Computed values

According to r2SCAN+rVV10, amorphous Si65B27Al8 oxide (remark: a learned potential made the glass; the cells have voids) has a dielectric constant (electronic part) of 2.12 and an ε_static of 3.77.
According to r2SCAN+rVV10, amorphous Si89Ti11 oxide (remark: a learned potential made the glass) has a dielectric constant (electronic part) of 2.36 and an ε_static of 4.47.